Calculated properties

Ni$_{5}$Ru in Cmmm, #65
functional: r²SCAN + SOC
m$_{L}$(Ru) with spins along the a direction: 0.062 μB
Ru orbital magnetic moment (spin quantization axis along b): 0.071 μB

FeCo2GaN in P4/mmm
functional: r²SCAN + SOC
m$_{orb}$(Fe) for M ∥ c: 0.053 μB
m$_{orb}$(Co) for M ∥ c: 0.000 μB
m$_{L}$(Fe) with spins along the a direction: 0.019 μB

Zr$_{2}$VAg in P4/mmm, #123
functional: r²SCAN + SOC
m$_{orb}$(Zr) for M ∥ c: -0.012 μB
m$_{L}$(Zr) with spins along the a direction: -0.010 μB

LiTlMnBr6 in P312
functional: r²SCAN + SOC
local orbital moment on Mn with [0.56 0 1] as the spin quantisation axis: 0.015 μB
m$_{orb}$(Mn) for M ∥ [120]: 0.015 μB

Ni$_{2}$FeTe$_{2}$ in P2$_{1}$/m, #11
functional: r²SCAN + SOC
local orbital moment on Fe with [1 0 −0.05] as the spin quantisation axis: 0.069 μB
local orbital moment on Fe with [0.07 0 1] as the spin quantisation axis: 0.066 μB

Hf$_{2}$VAl$_{3}$ in R$\bar{3}$m, #166
functional: r²SCAN + SOC
m$_{orb}$(Hf) for M ∥ c: -0.050 μB
m$_{L}$(Hf) with spins along the a direction: -0.045 μB

LiTl$_{3}$Mn$_{2}$Cl$_{8}$ in P$\bar{3}$m1, #164
functional: r²SCAN + SOC
local orbital moment on Mn with [0.50 1 −0.78] as the spin quantisation axis: 0.005 μB
m$_{L}$(Mn) with spins along the a direction: 0.006 μB

Ti3FeC in Cmcm
functional: r²SCAN + SOC
m$_{orb}$(Fe) for M ∥ c: 0.042 μB
local orbital moment on Fe with [1 −0.05 0] as the spin quantisation axis: 0.044 μB